DFT results

MnInPuCl6 in No. 163 / r2SCAN+U / Mn-site μ_spin magnitude (incl. SOC) 4.50 μB / Pu-site μ_spin magnitude (incl. SOC) 4.56 μB
TiVCo in Cmcm / r2SCAN / ρλ figure of merit along the worst transport axis 21.8 ×10⁻¹⁶ Ω m² / spin polarization of the current -6 %
Y2BiOsO8 in Cmmm / r2SCAN / electronic density of states N(EF) with SO coupling 0.31 per eV per atom
Ca2AuZn3 in No. 69 / r2SCAN / plasma energy ħω_p 5.17 eV / rms electron group velocity at EF 7.14 ×10⁵ m/s / ρλ 14.4 ×10⁻¹⁶ Ω m² / minimum plasma frequency 4.95 eV / largest principal plasma frequency 5.44 eV / ρ × λ (best axis) 13.1 ×10⁻¹⁶ Ω m²
Ba6PdAs2N in P21/c / r2SCAN+rVV10 / average Bader volume per Ba atom 31.5 Å^3 / average Bader volume per Pd atom 40.5 Å^3 / average Bader volume per As atom 47.0 Å^3 / average Bader volume per N atom 20.7 Å^3
Cs2Pt(CN)4Br2 in No. 15 / r2SCAN / volume 24 Å³/atom
TlIrP2S7 in No. 5 / r2SCAN / effective hole mass along a direction 4° from the a axis 1.8 m_e / mh* along b 5.8 m_e / valence-band hole effective mass at an angle of 4° to the reciprocal axis c* 6.8 m_e
Ce2O2Te in I4/mmm / r2SCAN / saturation magnetic polarisation Js 0.22 T
La6InGe2S14 in No. 143 / r2SCAN / Ge 4s PDOS per atom integrated over occupied states 1.3 / occupied Ge 4s band centre relative to EF -10.92 eV / Ge 4p PDOS per atom integrated over occupied states 2.1 / S 3p PDOS per atom integrated over occupied states 4.6 / occupied S 3p band centre relative to EF -4.17 eV
MnBPO in No. 26 / r2SCAN / shortest B–O bond length 1.47 Å / shortest B–P bond length 2.03 Å / shortest Mn–P bond length 2.37 Å
Na3PuTi2S6 in C2/m / HSE06 / computed minimum direct band gap 1.09 eV
Sc4Sb3 in C2/m / r2SCAN / saturation magnetic polarisation Js 0.098 T / spin polarization ratio at the Fermi level 19 %